DFT results

Q: What does RPBE//rev-vdW-DF2 give for Ir(CH2CHCH)(a) → Ir(a) + CH2CHCH(a) on the IrAl(110) surface terminated by both Al and Ir (remark: this method puts whole depositions too far uphill)?
A: The reaction energy with each species adsorbed separately is 1.03 eV.

Q: What does RPBE//rev-vdW-DF2 give for scission of a ring bond in cyclo[C(CHC)CCCHCH]*, yielding CCHCHC(C)CHC*, on Ir(111) (remark: not checked against measurements)?
A: The reaction energy with each species adsorbed separately is -0.69 eV.

Q: What does r2SCAN+rVV10 give for the reaction MoCl5 → MoCl4* + Cl* at a full inhibitor layer of bis(dimethylamino)dimethylsilane (bound by SiMe2(NMe2)2 → SiC6H17N2* + ½ H2; 2.0 per nm²), less one molecule per cell, on bare Mo(110) (1.54 nm² cell) (remark: not checked against measurements; other bonds change too)?
A: The ΔE_rxn (separated reactants → adsorbed products) is -7.25 eV.

Q: What does HSE06-D3(BJ)//r2SCAN+rVV10 give for the reaction O-[C5H13O2Si]* + Hf(OtBu)4 → O-Hf(OtBu)3* + [C5H13O2Si]OtBu (Hf(OtBu)4 = tetrakis(tert-butoxo)hafnium) at a full inhibitor layer of trimethoxy(propyl)silane (bound by Si(nPr)(OMe)3 + H* → SiC5H13O2* + CH4O; 2.8 per nm²), less one molecule per cell, on amorphous SiO2 with 4.1×10¹⁴ OH/cm² (in-plane cell area 1.45 nm²) (remark: not checked against measurements; one patch of a glass that a learned potential made; the separated products may be too high; the slab has a lower form)?
A: The reaction energy from the separated reactants to the separated products is -0.40 eV.

Task: estimate the rev-vdW-DF2 result for the reaction RhCl(CO)2* + H* → Rh(CO)2* + HCl* on Rh(111) (remark: this method puts whole depositions too far uphill).
Answer: reaction energy with each species adsorbed separately 1.27 eV

Task: estimate the optB88-vdW//rev-vdW-DF2 result for the carbon-depositing step CNH* → NH* + C* on mixed cobalt/silicon-terminated CoSi(100) (remark: not checked against measurements; the surface itself rearranges).
Answer: reaction energy with each species adsorbed separately 0.71 eV

Task: estimate the r2SCAN+rVV10 result for the reaction MoO2Br2 → MoO2Br* + Br* (with one of the surface's OH pulled off it and onto the Mo) on native copper oxide modeled as Cu2O(100) with 5.6 bridging OH nm⁻² (in-plane cell area 1.43 nm²) (remark: not checked against measurements).
Answer: ΔE_rxn (separated reactants → adsorbed products) -1.87 eV

Q: What does RPBE//rev-vdW-DF2 give for the reaction Ta(cyclo[CCHCHCHCH])* → Ta* + cyclo[CCHCHCHCH]* on Al-terminated Al3Ta(110) (remark: this method puts whole depositions too far uphill)?
A: The reaction energy with each species adsorbed separately is 2.10 eV.

Task: estimate the optB88-vdW//r2SCAN+rVV10 result for the reaction [C2H3O2]* + Mo(C6H6)2 → [C2H3O2]Mo(C6H6)* + C6H6 at a full inhibitor layer of acetic acid (bound by AcOH + OH* → C2H3O2* + H2O; 5.4 per nm²) on amorphous Al2O3 with 7.2×10¹⁴ OH/cm² (in-plane cell area 1.11 nm²) (remark: not checked against measurements; a structure isn't fully relaxed; one patch of a glass that a learned potential made; the reference layer relaxed to a lower form; the slab has a lower form).
Answer: reaction energy from the separated reactants to the separated products 1.04 eV

Task: estimate the RPBE//r2SCAN+rVV10 result for the etch step (*NH)(*O)SiF2 + H2O(g) → (*NH)SiF2(OH) + *OH (H2O breaking the Si-O back bond; once the site has reacted with 1 HF) on amorphous Si2N2O with 1.7 × 10¹⁴ NH2/cm², 3.4 × 10¹⁴ OH/cm² and 3.4 × 10¹⁴ NH/cm² (at the Si that starts bonded to F at 1.58, F at 1.60, O at 1.62 and N at 1.68 Å, whose 1.62 Å bond breaks, 1.18 nm² cell) (remark: not checked against measurements; its edge-sharing tetrahedra may be unusually reactive; one patch of a glass that a learned potential made; one site of one small amorphous model; the surface is metastable, as it has a lower form).
Answer: relative energy of the product (separated reactants = 0) 0.49 eV

Task: estimate the HSE06-D3(BJ)//r2SCAN+rVV10 result for the reaction C2H5* → H* + C2H4(g) (β-hydride elimination; the group's β H atom goes to a surface As atom that is bonded to its site) at a threefold atom at the trench's edge and the dimer atom that it bears (Ga-C2H5 and bare As) on otherwise clean GaAs(001)-β2(2×4) surface (in-plane supercell area 2.55 nm²) (remark: not checked against measurements).
Answer: reaction energy to the separated products 1.72 eV, reaction energy to the adsorbed products, before desorption 1.10 eV and energy required to desorb the gaseous product 0.62 eV

Task: estimate the rev-vdW-DF2 result for surface decomposition of CH2N* to HCN* + H* on the Al termination of RuAl(100) (remark: not checked against measurements).
Answer: reaction energy with each species adsorbed separately 0.33 eV

Task: estimate the r2SCAN+rVV10//rev-vdW-DF2 result for the reaction Ti(N(CH3)2)2(NH3)(Cp)* → Ti(N(CH3)2)2(Cp)* + NH3* on N/Ti-terminated TiN(100) (remark: this method puts whole depositions too far uphill).
Answer: reaction energy with each species adsorbed separately -1.21 eV

Task: estimate the rev-vdW-DF2//r2SCAN+rVV10 result for the reaction Cl* + H* → HCl(g) (recombinative desorption) at an atom of a step's edge and a top atom bonded to it (Si-Cl and C-H) on otherwise H-covered 4H-SiC(000-1) with bilayer steps (2.62 nm² cell) (remark: not checked against measurements).
Answer: reaction energy to the separated products 3.74 eV, reaction energy to the adsorbed products, before desorption 3.42 eV and energy required to desorb the gaseous product 0.32 eV

Task: estimate the optB88-vdW//rev-vdW-DF2 result for the reaction CH2OH* → HCHO* + H* on Al/Ni-terminated NiAl(110) (remark: not checked against measurements).
Answer: reaction energy with each species adsorbed separately -0.51 eV

Task: estimate the RPBE//rev-vdW-DF2 result for the reaction CNH2* → NH2* + C* on W(110) (remark: not checked against measurements).
Answer: reaction energy with each species adsorbed separately -0.69 eV

Q: What does RPBE//rev-vdW-DF2 give for the reaction AlCpI* → AlI* + (Cp)* on Al-terminated Al3Ti(110) (remark: this method puts whole depositions too far uphill)?
A: The reaction energy with each species adsorbed separately is 0.23 eV.

Task: estimate the r2SCAN+rVV10//rev-vdW-DF2 result for dissociation of adsorbed WO2F into WOF* and O* on Si-terminated t-WSi2(112) (tetragonal) (remark: this method puts whole depositions too far uphill; the surface itself rearranges).
Answer: reaction energy with each species adsorbed separately -0.01 eV

Task: estimate the rev-vdW-DF2 on r2SCAN+rVV10 geometries result for the reaction In-O + H2O → In-OH + H-O of one molecule with one In-O bond in In2O3 (amorphous) (on average for 3 bonds taken as representative) (remark: the same calculation in r2SCAN+rVV10 missed its lab check on reaction energies; a learned potential made the glass; the search is unsure in glasses with a metal; many such bonds gave no path; at some sites the attacked bond doesn't fully break; at some sites it includes a lasting rearrangement of the glass).
Answer: energy of reaction from the separated gas molecule and glass, negative when energetically favored 0.97 eV

Task: estimate the RPBE//r2SCAN+rVV10 result for the reaction Zn(C2H5)2(g) → ZnC2H5* + C2H5* (dissociative adsorption; ZnC2H5 goes to the N atom and C2H5 to the Ga atom) at two bonded surface atoms (bare Ga and bare N) on clean GaN(10-10) surface (in-plane supercell area 1.32 nm²) (remark: not checked against measurements).
Answer: product energy referenced to the separated reactants -1.42 eV

Task: estimate the optB88-vdW//rev-vdW-DF2 result for the elementary step Al(CH3)2Cl2* + Ti(CH3)Cl2* → Ti(CH3)2Cl2* + Al(CH3)Cl2* on the Al-terminated (110) surface of γ-TiAl (remark: this method puts whole depositions too far uphill).
Answer: reaction energy with each species adsorbed separately -0.47 eV

Task: estimate the rev-vdW-DF2//r2SCAN+rVV10 result for the etch step *NbF3 + *F → NbF4(g) (the Nb is an adatom, and takes F from the terrace) on F-covered Nb(110) (7.3 F atoms per nm² on the terrace) (1.23 nm² slab cell) (remark: not checked against measurements; the open-shell product is less sure).
Answer: reaction energy including product desorption 2.86 eV, E_des(product) 2.92 eV and product desorption energy from the most stable adsorption geometry found 3.21 eV

Q: What does r2SCAN+rVV10//rev-vdW-DF2 give for the reaction CH3NH2* → CH3NH* + H* on N-terminated ε-TaN(10-11) (remark: not checked against measurements)?
A: The reaction energy with each species adsorbed separately is -1.19 eV.

Q: What does r2SCAN+rVV10//rev-vdW-DF2 give for the reaction Ru(acac)2* → Ru(CH3C(O)CC(CH3)O)(acac)* + H* on Ru/Si-terminated CsCl-type RuSi(110) (acac: acetylacetonate) (remark: this method puts whole depositions too far uphill)?
A: The reaction energy with each species adsorbed separately is 0.31 eV.